| compound | symmetry | system | method | remark | result |
|---|---|---|---|---|---|
| 2H-WSe2 (space group P63/mmc) with Os replacing 4.17% of the W atoms (6.7×10²⁰ cm⁻³) | - | bulk layered crystal, periodic array of neutral dopants, at the undoped r2SCAN+rVV10 lattice, site symmetry mm2, no spin-orbit coupling | r²SCAN on r²SCAN+rVV10 geometries | not checked against measurements | doping-induced shift of the fourth-lowest split conduction-band-edge level 0.068 eV; spectral-weight fraction of the fourth-lowest CBM-derived level 11 % |
| amorphous Ga-Zn-O with Ga:Zn = 2:1 | - | O atom (of a hydroxyl; neighbours Ga at 1.87 Å (which has 5 O), Ga at 1.98 Å (5 O); H at 0.980 Å; 0.98 Å from the defect) at interstitial H (charge +1; as a hydroxyl; nearest metals Ga at 2.4 Å, Zn at 2.5 Å, Ga at 2.6 Å, Ga at 3.0 Å and Ga at 3.1 Å), 1 eV broadening, energy scale calibrated to ZnO's measured peak | r²SCAN with a full core hole | such values missed their lab check; a learned potential made the glass | O K-edge onset energy (σ = 0.25 Mb) 534.00 eV; O K-edge XAS intensity-weighted average energy (IWAE, 528–548 eV) 540.04 eV; E_peak (O K-edge XAS, peak 1 of 4) 535.3 eV; absorption peak position E_peak at the O K edge (peak 2 of 4) 536.7 eV; position of the 3rd of 4 oxygen K-edge X-ray absorption peaks 540.2 eV; E_peak (O K-edge XAS, peak 4 of 4) 545.5 eV |
| perovskite CaTiO3 with 1 Cd for Ca in 8 formula units | - | stress-free, space group Pm, pseudocubic axes a ≤ b ≤ c, single domain at 0 K and fixed strain | LDA | the same calculation in r2SCAN+rVV10 missed its lab check; the perovskite cell's tilts and polarity may come from its cation order; the cell is polar, so this may be a frozen ferroelectric's response; r2SCAN+rVV10 overestimates undoped CaTiO3's permittivity | a-axis large-signal dielectric constant κ for a ±1 MV/cm field swing 122; polarization change ΔP along a under an applied field of 1 MV/cm 10.75 μC/cm2; energy storage density at 1 MV/cm along the a axis 5.01 J/cm³ |
| a single Pd adatom at a B step (with a triangular microfacet) of Pt(111) | - | - | transition-state theory on RPBE with PBEsol's prefactor | the same calculation in r2SCAN+rVV10 missed its lab check on barriers; the program warned about an electronic state | per-path rate constant for adatom hopping on the terrace at 25 °C 2.1e+09 s⁻¹; per-path rate constant for adatom hopping on the terrace at 100 °C 8.5e+09 s⁻¹; per-path rate constant for adatom hopping on the terrace at 250 °C 4.1e+10 s⁻¹; per-path rate constant for adatom hopping on the terrace at 400 °C 9.8e+10 s⁻¹ |
| amorphous Ga-Zn-O with Ga:Zn = 1:2 | - | O atom (bonded to 1 Ga and 2 Zn; 3.46 Å from the defect) at interstitial H (charge +1; as a hydroxyl; nearest metals Ga at 2.5 Å, Zn at 2.6 Å, Zn at 2.7 Å, Ga at 2.8 Å and Zn at 3.0 Å) | r2SCAN | not checked against measurements; a learned potential made the glass; includes a lasting rearrangement of the glass; without the cell's charged background, about 0.2 eV higher per unit of positive charge; with the core hole its sign may differ | O 1s XPS binding energy shift (initial-state approximation) referenced to the mean of all O sites in the defect-free film -0.22 eV; initial-state O 1s core-level shift (CLS) from the same atom's binding energy in the pristine structure 0.00 eV |
| breakdown of Rh(CH3)(PF3)2 already adsorbed on rhodium (100) into Rh(PF3)2* and CH3* | - | - | optB88-vdW//rev-vdW-DF2 | this method puts whole depositions too far uphill; a bond is so stretched that an adsorbate may be little more than its pieces; a ligand is bound by another atom than usual | energy of reaction with all species adsorbed separately -0.03 eV |
| HfZrO4 | Pc | Cr on Hf's site, polar orthorhombic phase, Hf and Zr in alternate (001) planes, charge -1, spin 3/2, about C1 symmetry, nucleus: Zr with 7 O at 2.04 to 2.27 Å, 3.36 Å from the atom with the most spin | PBEsol on HSE06 geometries | - | atomic spin population (Voronoi partitioning) 0.003 electrons |
| dissociation of adsorbed NiCl2 into NiCl* and Cl* on the Al/Ni-terminated (110) surface of NiAl at a Cl precoverage of 7.5 nm⁻² | - | 0.94 nm² cell | harmonic transition-state theory on rev-vdW-DF2 | this method missed its lab check on clean surfaces' barriers; the saddle has no imaginary mode on a rigid slab; the layer rearranges into a higher form than its reference, and a lower one may exist | log10 of the reverse rate coefficient in s⁻¹ per surface site at 300 °C, for unit coverages of the reacting species 3.2; log₁₀ of the reaction probability per gas-surface collision at 300 °C, without blocking by the layer 0.0 |